Calculated properties

According to PBEsol, quasi-harmonic to first order, LaOs4Sb12 [Im-3] has a DFT-PBEsol average linear TEC in the range 300–1000 K of 8.5 ×10⁻⁶ K⁻¹, an orientationally averaged linear TEC α at room temperature (GGA-PBEsol) of 8.2 ×10⁻⁶ K⁻¹, a GGA-PBEsol mean Grüneisen coefficient at room temperature of 1.61 and a PBEsol thermal pressure coefficient at room temperature of 2.72 MPa/K.
At the PBEsol, quasi-harmonic to first order level, HNb₃Sn [Ama2] shows a DFT-PBEsol average linear TEC in the range 300–1000 K of 7.7 ×10⁻⁶ K⁻¹, an orientationally averaged linear TEC α at room temperature (GGA-PBEsol) of 6.9 ×10⁻⁶ K⁻¹ and a GGA-PBEsol mean Grüneisen coefficient at room temperature of 1.68.
According to PBEsol, quasi-harmonic to first order, ErBeSi [P63/mmc] has a DFT-PBEsol average linear TEC in the range 300–1000 K of 9.8 ×10⁻⁶ K⁻¹, an orientationally averaged linear TEC α at room temperature (GGA-PBEsol) of 8.7 ×10⁻⁶ K⁻¹, a GGA-PBEsol mean Grüneisen coefficient at room temperature of 1.26 and a PBEsol thermal pressure coefficient at room temperature of 2.63 MPa/K.
At the PBEsol, quasi-harmonic to first order level, KTe₆Th₂ [Amm2] shows a DFT-PBEsol average linear TEC in the range 300–1000 K of 18.0 ×10⁻⁶ K⁻¹, an orientationally averaged linear TEC α at room temperature (GGA-PBEsol) of 17.8 ×10⁻⁶ K⁻¹ and a GGA-PBEsol mean Grüneisen coefficient at room temperature of 1.22.
According to PBEsol, quasi-harmonic to first order, Ge₂Ir₂La [P4/nmm] has a DFT-PBEsol average linear TEC in the range 300–1000 K of 8.4 ×10⁻⁶ K⁻¹, an orientationally averaged linear TEC α at room temperature (GGA-PBEsol) of 8.1 ×10⁻⁶ K⁻¹ and a GGA-PBEsol mean Grüneisen coefficient at room temperature of 1.81.
According to PBEsol, quasi-harmonic to first order, ThB12 [Fm-3m] has a DFT-PBEsol average linear TEC in the range 300–1000 K of 6.5 ×10⁻⁶ K⁻¹, an orientationally averaged linear TEC α at room temperature (GGA-PBEsol) of 4.1 ×10⁻⁶ K⁻¹, a GGA-PBEsol mean Grüneisen coefficient at room temperature of 1.06 and a PBEsol thermal pressure coefficient at room temperature of 2.83 MPa/K.
According to PBEsol, quasi-harmonic to first order, IrSn4 [P3121] has a DFT-PBEsol average linear TEC in the range 300–1000 K of 11.2 ×10⁻⁶ K⁻¹, an orientationally averaged linear TEC α at room temperature (GGA-PBEsol) of 10.9 ×10⁻⁶ K⁻¹, a GGA-PBEsol mean Grüneisen coefficient at room temperature of 1.67 and a PBEsol thermal pressure coefficient at room temperature of 2.95 MPa/K.
At the PBEsol, quasi-harmonic to first order level, inverse perovskite InNTb₃ shows a DFT-PBEsol average linear TEC in the range 300–1000 K of 9.1 ×10⁻⁶ K⁻¹, an orientationally averaged linear TEC α at room temperature (GGA-PBEsol) of 8.4 ×10⁻⁶ K⁻¹, a GGA-PBEsol mean Grüneisen coefficient at room temperature of 1.34 and a PBEsol thermal pressure coefficient at room temperature of 2.37 MPa/K.